## GeSb4As3 (space group R3m, No. 160)
r²SCAN results
formation energy per atom: 0.0 eV/atom

## calcium gallium aluminum oxide Ca2GaAlO5 (space group Ima2, No. 46)
r²SCAN results
formation energy per atom: -3.0 eV/atom